Computed values

Within HSE, near-interfacial V_O defect with one S atom added, a-HfO2 on a-In2O3 (2.4 Å into the amorphous In2O3 from interface 1) (remark: one site in one model; a metastable level; the glass itself may hold the carrier; the passivant doesn't stay bonded at the defect; includes a wider rearrangement of the stack; this method missed its lab check) is found to have a transition level above valence band of amorphous In2O3 (+5/+4) of 1.36 eV. C_Ga at the (111) CTB in GaP in F-43m (a rotation twin, charge +1) was studied in r2SCAN (VASP) (remark: not checked against measurements; uncertain by about 0.005 eV from the potential step across the fault), where its segregation energy (on the site nearest the fault plane, negative if bound, from the side of the polar fault on which the guest's energy is lower) equals 0.049 eV and its segregation energy (on the lowest site near the fault, negative if bound, from the side of the polar fault on which the guest's energy is lower) equals -0.032 eV. the reaction WCl5* → WCl4* + Cl* on Si-terminated tetragonal WSi2(112) precovered with 18.5 W per nm² (1.24 nm² cell) was studied in r2SCAN+rVV10//rev-vdW-DF2 (remark: the same calculation in rev-vdW-DF2 missed its lab check on clean surfaces' barriers; an adsorbed state may be short-lived; it may split as it lands; the layer is metastable; the saddle is mainly another motion than the bond's breaking; further bonds break past the saddle), where its activation barrier from the adsorbed reactant equals 0.07 eV. An ordered monolayer of the phosphonic acid C11H26NO3P (R-PO(OH)2 → RPO3H* + ½ H2, R = 11-aminoundecyl) on bare Ni(111) (4.81 molecules per nm², 1 per cell) was studied in optB88-vdW on rev-vdW-DF2 geometries (remark: not checked against measurements; noisy by about 0.05 eV), where its work function of the uncoated surface equals 5.39 eV.